DFT results

SiOCH model surface of methylated a-SiO₂ (2.8 Si-CH₃/nm², 1.4 OH/nm²), reaction RuCpEt(CO)2 → Ru(C5H5)Et(CO)* + CO (RuCpEt(CO)2 = dicarbonyl(cyclopentadienyl)(ethyl)ruthenium) at a full inhibitor layer of (dimethylamino)trimethylsilane (bound by SiMe3(NMe2) + H* → SiC3H9* + C2H7N; 0.7 per nm²), 1.45 nm² supercell by r²SCAN+rVV10 (remark: not checked against measurements; an unconfirmed saddle; one patch of a glass that a learned potential made; the slab may have a lower form) => transition-state energy (relative to the separated reactants) 1.78 eV, activation barrier (from the adsorbed state) 2.41 eV, shift of the transition-state energy by the inhibitor (inhibited less uninhibited surface, each at its best site) 0.42 eV
saddle point for N migration into the Ta(110) surface, 1.6 N atoms per nm², between the lowest-energy site up to 2.15 Å below the surface and the lowest-energy site 2.15–4.3 Å below it by rev-vdW-DF2 => vibrational frequency of N in the fixed host (lower of two modes across the path) 567 cm⁻¹, vibrational frequency of N in the fixed host (higher of two modes across the path) 590 cm⁻¹
H₂ on an initially clean, non-crystalline InGaZnO₄ surface, molecularly adsorbed at 0.86 per nm² by RPBE-D3//r²SCAN+rVV10 (remark: not checked against measurements; one small patch, and a learned potential made the glass) => adsorption energy (negative if bound) -0.17 eV
cubic NiSi₂ (space group Fm-3m, #225), γ-line for a rigid shift of 1/2[110] on the (001) plane, slip between atomic layers separated by 1.35 Å by LDA on r²SCAN geometries (remark: not checked against measurements) => unstable stacking fault energy (relaxed only along the normal) 1952 mJ/m²
bare monoclinic HfO2(-111), Hf atom (in C9H17HfN2; bonded to 2 N and 5 C, and to 3 O of the surface) of the adsorbed product of the step HfCp(NMe2)3 → Hf(C5H5)(NMe2)2* + NMe2*, coverage 0.76 per nm² by r²SCAN ΔSCF on r²SCAN+rVV10 geometries (remark: its lab check passed, but had no case like this; the product may have lower forms; less sure for a transition metal in a compound) => core-level Hf 4f7/2 binding-energy shift (relative to the substrate's own line) 0.09 eV, initial-state part of the Hf 4f7/2 shift (relative to the substrate's own line) 0.28 eV, final-state (screening) part of the Hf 4f7/2 shift (relative to the substrate's own line) -0.19 eV
diamond cubic Si (space group Fd-3m, #227), (Au_Si + B_Si) complex, charge +1, spin 1/2, about C3v symmetry, nucleus: Au with 1 B at 2.23 Å and 3 Si at 2.51 Å, part of the defect, 2.23 Å from the atom with the most spin by DD-PBE0 on HSE06 geometries (remark: transition-metal guests' couplings missed their lab check; sensitive to the k-mesh) => isotropic ¹⁹⁷Au hyperfine coupling a 83.6 MHz, axial ¹⁹⁷Au hyperfine coupling b (A∥ = a + 2b) 14.9 MHz
cubic Cu (space group Fm-3m, #225), pair of substitutional Al and Si atoms on the Cu sublattice, 108-site supercell, pair separation 2.70 Å, lattice-site separation 2.53 Å, 4 common host neighbors by RPBE on rescaled r²SCAN geometries (remark: the same calculation in r2SCAN missed its lab check on indium's pairs in Cu and Ag) => binding energy (positive if they attract) -0.110 eV
indium gallium oxide (amorphous, 1 In per 1 Ga), In atom (bonded to 7 O; 3.23 Å from the defect) at interstitial H (charge +1; as a hydroxyl; nearest metals Ga at 2.3 Å, Ga at 2.3 Å, Ga at 2.5 Å, Ga at 2.9 Å and In at 3.2 Å) by DFT (r2SCAN) (remark: not checked against measurements; a learned potential made the glass; without the cell's charged background, about 0.2 eV higher per unit of positive charge; with the core hole its sign may differ) => initial-state In 1s binding-energy shift (relative to its element's mean in the defect-free film) 0.08 eV, initial-state In 1s binding-energy shift (relative to the same atom without the defect) 0.27 eV